Task: estimate the DFT-r2SCAN result for a (101̄0)-oriented Fe2P-type CoNiP surface (spin-restricted).
Answer: E_vac − EF 4.85 eV

Q: What does DFT-r2SCAN give for the (10-10) surface of Nb5WOs2 (R-3m)?
A: The E_vac − EF is 3.93 eV.

Task: estimate the DFT-r2SCAN result for the (112) surface of ZrGeSi (I41/amd).
Answer: E_vac − EF 3.99 eV

Task: estimate the DFT-r2SCAN result for a (101̄2)-oriented trigonal TiOs₃Si₂ surface (#164).
Answer: E_vac − EF 4.81 eV

Task: estimate the DFT-r2SCAN result for a (202̄1)-oriented hexagonal La₂CuGa₃ surface (#191).
Answer: E_vac − EF 3.53 eV

Q: What does DFT-PBEsol give for a (0 0 1)-oriented tetragonal Ba₂Bi surface (#139)?
A: The E_vac − EF is 1.84 eV.

Q: What does DFT-r2SCAN give for the (11-20) surface of Ta2Co3Ga (P63/mmc)?
A: The E_vac − EF is 4.46 eV.

Task: estimate the DFT-r2SCAN result for a (1 1 0)-oriented cubic Zr₂TaGa surface (#225).
Answer: E_vac − EF 4.13 eV

Q: What does r2SCAN+rVV10 give for a (0 1 0)-oriented orthorhombic Ba₂NbSi₂ surface (#72)?
A: The E_vac − EF is 2.00 eV.

Task: estimate the DFT-r2SCAN result for a (0001)-oriented trigonal Ta₄Al₂C₃ surface (#164).
Answer: E_vac − EF 4.38 eV

Q: What does DFT-r2SCAN give for a (1 1 0)-oriented orthorhombic HfTa₃Si₂ surface (#42)?
A: The E_vac − EF is 3.93 eV.

Q: What does r2SCAN+rVV10 give for a (1 1 1)-oriented MnP-type palladium monosilicide surface (#62)?
A: The E_vac − EF is 4.84 eV.

Q: What does DFT-r2SCAN give for a (1 2 1)-oriented orthorhombic HfNiAl surface (#74) (spin-restricted)?
A: The E_vac − EF is 4.11 eV.

Task: estimate the DFT-r2SCAN result for a (101̄0)-oriented trigonal Sm₂TaC₂N surface (#164).
Answer: E_vac − EF 2.42 eV

Q: What does DFT-r2SCAN give for a (1 1 1)-oriented orthorhombic Co₂AlB₂ surface (#65)?
A: The E_vac − EF is 4.98 eV.

Q: What does DFT-r2SCAN give for a (101̄0)-oriented hexagonal ZrGa₂ surface (#194)?
A: The E_vac − EF is 3.87 eV.

Q: What does DFT-r2SCAN give for a (0 1 3)-oriented orthorhombic NiRu surface (#59)?
A: The E_vac − EF is 4.81 eV.

Q: What does DFT-r2SCAN give for the (116) surface of Ti3BeGe4Sb2 (P4/nmm)?
A: The E_vac − EF is 4.45 eV.

Task: estimate the DFT-r2SCAN result for a (1 0 2)-oriented tetragonal NiPd₃ surface (#129).
Answer: E_vac − EF 4.82 eV

Q: What does DFT-r2SCAN give for the (113) surface of TaRu4Al3 (P4/mmm)?
A: The E_vac − EF is 4.46 eV.

Q: What does DFT-r2SCAN give for a (0001)-oriented hexagonal Nb₅As₆ surface (#194)?
A: The E_vac − EF is 5.07 eV.

Task: estimate the DFT-PBEsol result for a (0001)-oriented trigonal Hf₆Ta₃Sn₄C₆ surface (#164).
Answer: E_vac − EF 4.95 eV

Q: What does DFT-r2SCAN give for a (1 1 1̄)-oriented monoclinic Pd₃B surface (#14)?
A: The E_vac − EF is 4.62 eV.

Task: estimate the DFT-PBEsol result for a (1 0 1)-oriented MoPt2-type WPt₂ surface.
Answer: E_vac − EF 5.38 eV

Q: What does DFT-PBEsol give for a (112̄0)-oriented trigonal Y₂Pt₄GaPb surface (#164)?
A: The E_vac − EF is 4.00 eV.

Task: estimate the DFT-r2SCAN result for a (1 1 2)-oriented orthorhombic Zr₂Sn surface (#62).
Answer: E_vac − EF 3.91 eV

Task: estimate the r2SCAN+rVV10 result for a (1 1 0)-oriented tetragonal VMnP surface (#129).
Answer: E_vac − EF 4.23 eV

Task: estimate the DFT-r2SCAN result for a (2 1 1)-oriented tetragonal HfZr₂Ge surface (#86).
Answer: E_vac − EF 4.05 eV

Q: What does DFT-r2SCAN give for a (101̄3)-oriented hexagonal ScReC₂ surface (#194)?
A: The E_vac − EF is 3.44 eV.

Q: What does DFT-r2SCAN give for a (1 0 0)-oriented cubic zirconium dialuminide surface (#227)?
A: The E_vac − EF is 3.78 eV.

Q: What does DFT-r2SCAN give for a (1 3 1)-oriented orthorhombic UNiSi₂ surface (#63)?
A: The E_vac − EF is 3.90 eV.

Task: estimate the r2SCAN+rVV10 result for a (022̄1)-oriented trigonal GeTe₃ surface (#164).
Answer: E_vac − EF 5.06 eV